First-principles data

r2SCAN gives Sc2ZrZn6 in P6/mmm a DOS within ~0.2 eV of E$_{F}$ of 0.701 states/eV per atom.
optB86b-vdW gives rhombohedral Pb$_{2}$Ge$_{3}$ in R3m, #160 a DOS within ~0.2 eV of E$_{F}$ of 0.178 states/eV per atom.